Calculated properties

a-InGaZnO4 (6.9 OH/nm²), band of the bend of OH bonded to Ga (mixed with the bend of OH bonded to two Zn; the higher in wavenumber of 2 such; one mode per cell) at the reacting site after the step O-HfCl3* + H2O → O-HfCl2(OH)* + HCl (earlier: HfCl4 binds at O-H and loses Cl as HCl), 1.2 nm² cell; DFT (PBEsol) (remark: not checked against measurements; one small patch, and a learned potential made the glass; other bonds also changed, which the equation doesn't show; the product may have lower forms; rough, from few k-points); in-plane infrared intensity I_x + I_y per cell: 360 km/mol
V_Al near the interface of coherently strained Al0.25Ga0.75N on GaN(0001), 4.2 Å into the Al0.25Ga0.75N from interface 1, the Ga face, (0001), of GaN against Al0.25Ga0.75N, at a site bonded to 4 N; TASK (remark: one site in one model; one charge is only metastable; the defect moves or rebonds away from this site; the same calculation in HSE06 missed its lab check); thermodynamic charge-state transition energy (+4/+3) from the valence band top of GaN: -0.45 eV; thermodynamic charge-state transition energy (+2/0) from the valence band top of GaN: -0.08 eV
OH-terminated m-HfO2(-111) (terminal OH: 2.3 nm⁻², bridging OH: 2.3 nm⁻²), surface O atom (bonded to H and Hf, and to Si of the adsorbate; donating an H bond to F; 0.2 Å above the adsorbate-free surface's top heavy atom) beside reacted SiMe3F (split into C3H9Si (on O) and F (on Hf)), coverage 0.76 per nm²; r2SCAN on r2SCAN+rVV10 geometries (remark: other products may be lower); Bader charge on O in the ground state: -1.52 e; Bader charge of O with the core hole (hole charge included): -0.92 e
an intermediate of the gas-phase reaction Ru(C2H5)Cp(CO)2 + C6H5OH → Ru(OC6H5)Cp(CO)2 + C2H6, singlet, whose only reacting bonds are the old Ru-C and the new H-C, off the path; second reactant: a molecular model of a phenolic hydroxyl; surface modeled: an oxidised carbon mask, or a resist; PW6B95-D3(BJ)//ωB97X-D3(BJ) (remark: not checked against measurements); relative enthalpy at 298 K (vs. separated reactants): 145.5 kJ mol⁻¹
a Ge dangling bond (backed by three Ge) with B in place of the Ge near the interface of GeO2 on Ge(001), 0.8 Å into the Ge from interface 1; TASK (remark: one site in one model; the same calculation in HSE06 missed its lab check); defect level (0/-1) above E_V of germanium: 0.24 eV
elementary reaction MoBr4(ads) + SiH3(ads) → MoBr3(ads) + SiH3Br(ads) on Si-terminated hex-MoSi2(10-11); r2SCAN+rVV10//rev-vdW-DF2 (remark: this method puts whole depositions too far uphill; the surface itself rearranges); reaction energy for separately adsorbed reactants and products: 0.76 eV
amorphous 3:1:1 indium-gallium-zinc oxide, O atom (bonded to 3 In; 2.39 Å from the defect) at interstitial H (charge -1; as H on metal; nearest metals Zn at 1.9 Å, In at 1.9 Å, In at 2.1 Å, In at 3.1 Å and In at 3.2 Å); HSE06 on r2SCAN geometries (remark: such values missed their lab check; a learned potential made the glass; usually not the lowest form at this charge; includes a lasting rearrangement of the glass); NQCC C_Q for ¹⁷O: 6.05 MHz
HZO (Pc), tantalum on the hafnium site (TaHf), net spin 1 μB at charge -2 and 0 μB at charge -3; r2SCAN meta-GGA (remark: one charge is never the lowest (negative U); a lower electronic state was found; such values missed their lab check); energy released on relaxing charge state -2 from the equilibrium geometry of charge state -3 to its own: 1.03 eV; HR factor, q = -2, starting at the q = -3 geometry: 37; effective phonon energy ħΩ in charge state -2, along the -2/-3 configuration coordinate: 22 meV; energy released on relaxing charge state -3 from the equilibrium geometry of charge state -2 to its own: 0.92 eV; HR factor, q = -3, starting at the q = -2 geometry: 42; effective phonon energy ħΩ in charge state -3, along the -2/-3 configuration coordinate: 16 meV
amorphous InGaO_x (In/Ga = 2/1), O atom (bonded to 3 Ga at 1.85 to 1.87 Å), defect-free, quenched sample 5; r2SCAN meta-GGA (remark: such values missed their lab check; a learned potential made the glass); NQCC C_Q for ¹⁷O: 5.11 MHz; asymmetry η_Q of the quadrupole coupling tensor: 0.60
amorphous GaZnO_x (Ga/Zn = 5/1), O atom (bonded to 2 Ga and 1 Zn; 2.49 Å from the defect) at interstitial H (charge -1; as a hydroxyl; nearest metals Ga at 2.3 Å, Zn at 2.4 Å, Ga at 2.6 Å, Ga at 3.1 Å and Zn at 3.2 Å); HSE06 on r2SCAN geometries (remark: such values missed their lab check; a learned potential made the glass; metals trap two of the electrons); NQCC C_Q for ¹⁷O: -2.39 MHz
amorphous InGaO_x (In/Ga = 1/2), Ga atom (bonded to 4 O; to 6 O without the defect; 2.44 Å from the defect) at an O vacancy holding one H (charge -1; as H on metal; the missing O was bonded to 3 Ga; nearest metals Ga at 1.9 Å, Ga at 2.1 Å, Ga at 2.4 Å, Ga at 2.7 Å and Ga at 3.4 Å); r2SCAN meta-GGA (remark: such values missed their lab check; a learned potential made the glass; it may ionize in a larger cell; metals trap two of the electrons, and in HSE06 such forms are almost never as stable as charge +1); ⁷¹Ga quadrupolar coupling constant C_Q: 23.8 MHz; asymmetry η_Q of the quadrupole coupling tensor: 0.53
otherwise H-passivated (110) surface of Si, band of the rock of SiH2 bonded to Cl and Ge (one mode per cell) at the reacting site after the step SiH2Cl2(g) → SiH2Cl* + Cl* (at two bonded surface atoms (bare Si and bare Ge)), 1.3 nm² cell; rev-vdW-DF2 (remark: not checked against measurements; the product may have lower forms); I_IR per cell (E ⊥ surface): 1.0 km/mol
gallium(III) arsenide, pair made of a gallium-on-arsenic antisite defect and a lithium interstitial defect (Ga_As–Li_i), charge 0, Cs but nearly C3v symmetry; HSE06 at r2SCAN's lattice; smallest bond length r(Li–Ga) at the defect centre (64-site cell, one-point Brillouin-zone sampling): 2.491 Å
BN cluster model B(NH2)2–NHB(NH2)2 undergoing B–N bond cleavage by acid hydrolysis with H3O⁺ (aq), 3 further explicit waters, etchant at 1 mol/L, associative path; LC-ωPBE-D3(BJ)/SMD//B3LYP-D4 (remark: this method missed its lab check); Gibbs free energy of the reactant complex relative to the separated reactants at 25 °C: -4.9 kJ mol⁻¹; G(TS1) − G(separated reactants) for B–O formation at 25 °C: 23.8 kJ mol⁻¹; G_rel of the 1st intermediate (adduct, T = 25 °C, referenced to separated reactants): 7.1 kJ mol⁻¹; Gibbs free energy of the second transition state (H transfer) relative to the separated reactants at 25 °C: 7.7 kJ mol⁻¹; free energy of intermediate 2 (an adduct) with respect to the isolated reactants at 25 °C: -28.4 kJ mol⁻¹; Gibbs free energy of TS3 (H transfer) relative to the separated reactants at 25 °C: -27.2 kJ mol⁻¹
MgO2Zn (Pmc2_1), sodium on the zinc site (NaZn), an ordered alloy, with the pure elements as reservoirs; HSE06 hybrid DFT (remark: not checked against measurements); defect formation energy E^f for a mid-gap Fermi level: 1.77 eV; defect charge state q (E_F at midgap): -1 e; formation energy in the +1 charge state with the Fermi level at the valence band maximum: 3.01 eV; formation energy in the 0 charge state with the Fermi level at the valence band maximum: 3.10 eV; formation energy in the -1 charge state with the Fermi level at the valence band maximum: 3.71 eV
diffusion of the pair of substitutional Mn and a vacancy on Ru sites in bulk CsCl-type RuAl; DFT (PBEsol) (remark: not checked against measurements); migration energy: 2.42 eV